Q: What does PBEsol give for hafnium oxide (space group P2_1/c, #14) (baddeleyite form, lattice parameters a < b < c, monoclinic angle β = 100°, under (110)[00-1] shear stress only)?
A: The true shear stress (at 1.4% shear strain) is 1.23 GPa, the true shear stress (at 3.5% shear strain) is 3.04 GPa, the true shear stress (at 7% shear strain) is 5.89 GPa, the true shear stress (at 8.8% shear strain) is 7.15 GPa, the true shear stress (at 10.5% shear strain) is 8.12 GPa and the true shear stress (at 11.5% shear strain) is 8.38 GPa.

Q: What does HSE06 on r2SCAN geometries give for an O atom (bonded to 4 Zn; 3.48 Å from the defect) at an O vacancy holding one H (charge +1; as H on metal; the missing O was bonded to 4 Zn; nearest metals Zn at 1.9 Å, Zn at 2.0 Å, Zn at 2.0 Å, Zn at 2.8 Å and Zn at 3.1 Å) in amorphous InZnO_x (In/Zn = 1/5) (remark: such values missed their lab check; a learned potential made the glass)?
A: The quadrupole coupling C_Q of ¹⁷O is 1.37 MHz.

Q: What does r2SCAN give for a random fcc Cu0.25Pd0.75 alloy?
A: The mean Bader charge of Pd is -0.09 e and the mean Bader charge of Cu is 0.26 e.

Task: estimate the transition-state theory with Eckart tunneling on PBE0-D3(BJ)//ωB97X-D3(BJ) result for the gas-phase reaction MoO2Br2 + Si(OCH3)(OSiH3)3 → MoO2(CH3O)Br + SiBr(OSiH3)3 (second reactant: a molecular model of a methoxy group; surface modeled: silica) (remark: not checked against measurements; part of the path wasn't followed, so the barrier may be higher).
Answer: log10 of the rate constant in cm³ molecule⁻¹ s⁻¹ (100 °C, high-pressure limit) -27.8, log10 of the rate constant in cm³ molecule⁻¹ s⁻¹ (200 °C, high-pressure limit) -25.6, log10 of the rate constant in cm³ molecule⁻¹ s⁻¹ (300 °C, high-pressure limit) -24.1 and log10 of the rate constant in cm³ molecule⁻¹ s⁻¹ (400 °C, high-pressure limit) -23.0